DFT results

r²SCAN with HSE06 band edges gives a Zn interstitial defect in cubic scandia (Ia-3) (at the chemical-potential limit giving the lowest formation energy, Δμ(Zn) = 0 eV (elemental reference)) (remark: a lower state may be missing; not checked against measurements) a formation energy E_f of the defect with charge +2 for a Fermi level at the top of the valence band of -3.37 eV, a formation energy E_f of the defect with charge +1 for a Fermi level at the top of the valence band of 1.27 eV, a formation energy E_f of the defect with charge 0 for a Fermi level at the top of the valence band of 5.40 eV, a formation energy E_f of the defect with charge -1 for a Fermi level at the top of the valence band of 10.65 eV, a formation energy E_f of the defect with charge -2 for a Fermi level at the top of the valence band of 15.77 eV and a formation energy ΔEf with the Fermi level at the center of the bandgap of 2.33 eV. PBE0-D3(BJ)//ωB97X-D3(BJ) predicts that the gas-phase dissociative electron attachment e⁻ + InMe(OEt) → In(OEt) + CH3⁻ (remark: not checked against measurements) has a 0 K thermochemical threshold energy of 0.75 eV. DFT-PBEsol gives a single Ni adatom on 1 ML pseudomorphic Ni/Cu(111) (remark: the added element's arrangement is assumed) an adatom–Ni bond length (shortest) at the lowest-barrier diffusion transition state of 2.19 Å, a height above the topmost atom of the clean surface at the saddle point of the lowest-barrier hop of 1.61 Å, a Bader charge at the transition state for the most favourable hop of 0.08 e and a magnitude of the adatom's Hirshfeld magnetic moment (spin only) at the easiest hop's transition state of 0.93 μ_B. r²SCAN with HSE06 band edges gives Sn on B's site in Al7BN8 (Cm) (an ordered alloy, with the pure elements as reservoirs) (remark: not converged with the cell's size; not checked against measurements) a formation energy ΔEf with the Fermi level at the center of the bandgap of 1.21 eV and a favoured charge state with the Fermi energy at the middle of the band gap of 1 e. r²SCAN+rVV10 predicts that the reaction Si-O + HCl → Si-Cl + H-O of one molecule with one Si-O bond in methylated silica glass (SiCOH) with equal numbers of methyl groups and Si atoms (simulation cell Si22C22O33H66) (at the bond with the most stable TS found) (remark: barely checked against measurements; the glass is a bond-switching model; probably about 0.2 eV too low, to judge by coupled cluster on molecules) has a reaction barrier measured from the molecule's most stable state beside the bond of 1.30 eV. PBEsol on r²SCAN geometries gives Fe impurity in iridium (Fm-3m) (remark: the same calculation in r2SCAN missed its lab check on differences between solutes) an equilibrium Ea for diffusion via vacancies, from the ground-state site of 4.46 eV. RPBE ΔSCF on r²SCAN+rVV10 geometries gives a C atom (bonded to 2 C and N) of intact adsorbed aniline on bare NiAl(110) (coverage 1.08 per nm²) (remark: its lab check passed, but had no case like this) an EB(C 1s) (EF = 0, calibrated to one experimental line) of 285.76 eV. DFT-HSE06 gives a Hf atom occupying a Si lattice site in beta-silicon nitride a closest hafnium–nitrogen distance, charge state 0 of 1.98 Å, an off-center displacement of Hf (charge state 0) of 0.15 Å, a closest hafnium–nitrogen distance, charge state -1 of 2.00 Å, an off-center displacement of Hf (charge state -1) of 0.30 Å, a closest hafnium–nitrogen distance, charge state -2 of 2.00 Å and an off-center displacement of Hf (charge state -2) of 0.32 Å. r²SCAN on HSE06 geometries predicts that a Si atom occupying a Sn lattice site in tetragonal rutile tin dioxide (charge +1, spin 1/2, about C2v symmetry, nucleus: O with 1 Si at 1.82 Å and 2 Sn at 2.12 to 2.14 Å, 2.64 Å from the atom with the most spin, mean of 4 alike) has a ¹⁷O quadrupole coupling constant of 5.52 MHz and a Voronoi spin population of the atom of 0.046 electrons. HISS + one-dimensional multiphonon theory with HSE06 coupling predicts that Cu on In's site in bixbyite In2O3 (Ia-3) (on the In site with 6 O neighbours at a mean 2.19 Å, net spin 2 μB at charge 0 and 1 μB at charge -1, in a metastable form at charge 0) (remark: other routes probably dominate; such values missed their lab check badly, and real capture can be far faster) has a σn(T = 300 K) for direct multiphonon capture of an electron at a defect of charge 0 of 4.3e-19 cm². HSE06 (partly with r²SCAN force constants) + T-matrix and Boltzmann transport predicts that a Be atom occupying a B lattice site in c-boron nitride (q = -1, n_def = 1 × 10²⁰ cm⁻³, no scattering by free carriers) (remark: the same calculation in r2SCAN missed its lab check on dopants that give free carriers; the defect's scattering is probably a little low) has a ⟨τph-def⁻¹⟩ at 3 THz of 0.013 ns⁻¹, a ⟨τph-def⁻¹⟩ at 4 THz of 0.043 ns⁻¹, a ⟨τph-def⁻¹⟩ at 6 THz of 0.23 ns⁻¹, a ⟨τph-def⁻¹⟩ at 8 THz of 0.79 ns⁻¹, a ⟨τph-def⁻¹⟩ at 12 THz of 5.7 ns⁻¹ and a ⟨τph-def⁻¹⟩ at 16 THz of 27 ns⁻¹. HSE06 + transition-state theory with a kT/h prefactor predicts that a silicon dangling bond backed by two Si and one Ge near the interface of HfO2/SiO2 on Si0.75Ge0.25(001) biaxially strained to Si (0.4 Å into the Si0.75Ge0.25 from interface 1, the upper (001) face of Si0.75Ge0.25 against SiO2, total charge 0, reaction: Si-H → bare Si + H in a nearby bond) (remark: one path at one site in one model; this method missed its lab check) has a log10(k_forward [s⁻¹]), ZPE included, at 125 °C of -18.5 and a log10(k_forward [s⁻¹]), ZPE included, at 400 °C of -5.4. PBEsol ΔSCF on HSE06 geometries predicts that an O atom (bonded to 2 Si at 1.63 to 1.67 Å with an angle of 130°; 3.3 Å from the defect's centre; 1.1 Å into the amorphous SiO2 from the Si/SiO2 interface at the channel's lower face) at a Si dangling bond (backed by three Si) (charge 0; spin moment 1 μB; 0.6 Å into the Si from the Si/SiO2 interface at the channel's lower face) in a stack of HfO2/SiO2 on Si(001) (model 2) (remark: atoms' shifts narrowly missed their lab check; one small model of the interface; the mean of any spin-split line) has a change in the same atom's O 1s binding energy on introducing the defect of -0.05 eV. r²SCAN with spin–orbit coupling predicts that LaAuGe (P6_3mc) (crystal structure from r2SCAN) has a ρλ along the a axis at constant λ of 62.5 ×10⁻¹⁶ Ω m², a (ρ₀λ)_c, constant mean free path of 163 ×10⁻¹⁶ Ω m² and a ratio λ/⟨σ⟩ of mean free path to direction-averaged conductivity (constant λ) of 78.7 ×10⁻¹⁶ Ω m². LAK on r²SCAN geometries predicts that an In atom (bonded to 5 O; to 6 O without the defect; 2.58 Å from the defect) at an O vacancy holding one H (charge +1; as H on metal; the missing O was bonded to 2 In, 1 Ga and 1 Zn; nearest metals Ga at 1.6 Å, Zn at 2.0 Å, In at 2.2 Å, In at 2.6 Å and Zn at 3.3 Å) in amorphous InGaZnO4 (cooled at 3 K/ps) (remark: such values missed their lab check, which had only other elements; a learned potential made the glass) has a C_Q(¹¹⁵In) of -260 MHz. LDA on r²SCAN+rVV10 geometries predicts that a free-standing (111) film of 5 cation layers cut from cubic (Fm-3m) HfO2 (at -3% biaxial strain, bare, held to its symmetry) (remark: not checked against measurements) has an energy of the equally strained parent crystal relative to the unstrained bulk monoclinic (P21/c) phase of 199.0 meV per cation.